DFT results

1. m-ZrO2, C–Ti complex (C_O–Ti_Zr), charge +1, spin 1/2, on the O site with 3 Zr at a mean 2.09 Å, about C1 symmetry, nucleus: Zr with 6 O at 2.04 to 2.28 Å and 1 C at 2.39 Å, 2.39 Å from the atom with the most spin: r²SCAN on HSE06 geometries (remark: hardly checked against measurements for such a metal; this charge is never the stable one; the isotropic part is numerically unsure by about 3 MHz; the isotropic part lacks core polarization; in a test radical the isotropic part was over 25% off the all-electron value) isotropic hyperfine parameter a for zirconium-91 -7.15 MHz
2. MFM capacitor at V = 0 (film: Pca21 ZrO2 (111), both electrodes: Ru (0001)), 6 cation planes thick, hcp Ru strained to fit the film, abrupt single-domain model, polarization counted from cubic fluorite, with 1/2 N added for each outermost cation at its top interface, polarized away from the top interface: RPBE on r²SCAN+rVV10 geometries (remark: not checked against measurements) internal electric field along the film normal (positive along the polarization) -0.2 MV/cm
3. H2O adsorbed on Al/Cu-terminated η2-CuAl(001) (axes b < c < a): optB88-vdW//rev-vdW-DF2 (remark: the same calculation in rev-vdW-DF2 missed its lab check) ΔE_ads (negative for stable adsorption) -0.76 eV
4. amorphous Hf2Si2O5N2, reaction Si-N + H2 → Si-H + H-N of one molecule with one Si-N bond, at one 1.69 Å bond picked as typical, with the attacked Si bonded to 2 O and 2 N, and the leaving N to 3 Si at angles of 120° and 151° to the bond: r²SCAN on r²SCAN+rVV10 geometries (remark: barely checked against measurements; a learned potential made the glass; other bonds change too; probably about 0.2 eV too low, to judge by coupled cluster on molecules; the search is unsure in glasses with a metal; the attacked bond doesn't fully break) energy of the activated complex relative to the free gas and the bare glass 2.77 eV, activation energy Ea from the lowest-energy pre-reaction state at the bond 2.94 eV
5. rhombohedral LaAlO3, N–vacancy complex (N_O–V_La), charge +2, atom: N with 2 O at 1.29 to 1.30 Å and 1 La at 2.93 Å, part of the defect: r2SCAN meta-GGA net Bader charge on N in the ground state 0.64 e
6. fluorine-doped silicate glass (SiOF) with 7 at% F (Si36F8O68 supercell), reaction Si-O + HBr → Si-Br + H-O of one molecule with one Si-O bond, one reaction site chosen for its low-lying saddle point, scissile bond 1.62 Å, target Si with a first shell of 1 F and 3 O, leaving O shared by 2 Si at an angle of 122°: r²SCAN+rVV10 (remark: this method missed its lab check on reaction energies; the glass is a bond-switching model; the attacked bond doesn't fully break) reaction energy ΔE referenced to the isolated molecule and the bare glass, negative if favorable 0.50 eV
7. amorphous Al2O3 with 7.2 OH groups/nm², O atom (in a molecule with no bond to the surface; bonded to C; one of 3 alike) of intact adsorbed tricarbonyl(1,3-cyclohexadiene)ruthenium, adsorbed at an areal density of 0.90/nm²: r²SCAN ΔSCF on r²SCAN+rVV10 geometries (remark: its lab check passed, but had no case like this; one small patch, and a learned potential made the glass; the surface is metastable, as it has a lower form) binding energy Eb of the oxygen 1s level with respect to the vacuum level of the surface without adsorbates (calibrated to one measured line) 538.93 eV, binding energy offset of the oxygen 1s photoemission peak from the substrate's own peak 2.90 eV, O 1s BE shift from the substrate line (initial-state part only) 3.15 eV, final-state contribution to the O 1s core-level shift relative to the substrate peak -0.25 eV
8. bare Rh(111), band of the symmetric Rh-N stretch of NH bonded to N and two Rh (mixed with the skeletal bend at NH bonded to N and two Rh; skeletal bend at Rh bonded to N and 9 Rh; one mode per cell) at the reacting site after the step N2H4 → NHNH2* + H* (N2H4 dissociates at a bond to H), 1.0 nm² cell: rev-vdW-DF2 (remark: the product may have lower forms) average length of the bonds undergoing the stretching vibration 2.071 Å
9. the gas-phase dissociation WCl5(NEt2) → WCl5 + NEt2: ωB97M-V//ωB97X-D3(BJ) (remark: not checked against measurements) energy required to break the bond at T = 0 K 1.91 eV
10. interstitial Ti near the interface of SiO2 on Si(001) (model 2), 1.0 Å into the Si from interface 1, bonded to 3 O + 1 Si at charge +2, bonded to 3 O + 1 Si at charge -1: TASK (remark: one site in one model; one charge is only metastable; not converged with the cell's size) (+2/+1) charge transition level above the Si VBM -1.13 eV
11. 3C-SiC, Mg substituting for Si (Mg_Si), net magnetization 1 μB (q = -1), 0 μB (q = -2): HISS configuration-coordinate difference ΔQ between the q = -1 and q = -2 equilibrium geometries 0.88 amu^½ Å, ΔR_max between charge states -1 and -2 0.09 Å
12. monoclinic HfO2 in #14, Ba–Ta complex (Ba_Hf–Ta_Hf), net magnetization 1 μB (q = -2), 2 μB (q = -3): HSE06 hybrid DFT (remark: the spin is unsure; the pair isn't bound at some charges) configuration-coordinate difference ΔQ between the q = -2 and q = -3 equilibrium geometries 1.82 amu^½ Å, ΔR_max between charge states -2 and -3 0.09 Å
13. the gas-phase dissociative ionization e⁻ + TeMe(OSiMe3) → TeMe + OSiMe3⁺ (rearranged) + 2 e⁻: B2GP-PLYP-D3(BJ)//ωB97X-D3(BJ) (remark: not checked against measurements) reaction threshold energy from thermochemistry at 0 K 8.73 eV
14. Ga2S2Se monolayer, α-In2Se3 structure, sulfur-gallium-sulfur-gallium-selenium from the bottom, relaxation started from the polar configuration with the tetrahedral metal site below the octahedral one: DFT-LDA (remark: not checked against measurements) lattice constant a 3.620 Å, vertical centre-to-centre distance between the highest and lowest atoms 5.96 Å, middle-anion height above the mean metal plane 0.351 Å, out-of-plane polarization P_2D (positive upward) -10.80 pC/m, electrostatic potential step ΔV (upper minus lower vacuum) -1.220 V
15. non-crystalline In-Ga oxide of metal composition In:Ga = 1:2, O atom (bonded to 1 In and 2 Ga at 1.81 to 2.28 Å) (the lower in coupling of 2 such), defect-free, melt-quenched sample 8: r2SCAN meta-GGA (remark: such values missed their lab check; a learned potential made the glass) ¹⁷O quadrupolar coupling constant C_Q 4.69 MHz, asymmetry ηQ of the quadrupole coupling tensor 0.61
16. Co1 Si1 in #198, B interstitial (B_i), lowest-energy site, B coordinated by 3 Si and 4 Co: r2SCAN meta-GGA B Bader charge -1.52 e, volume of the B atom's Bader basin 9.0 Å³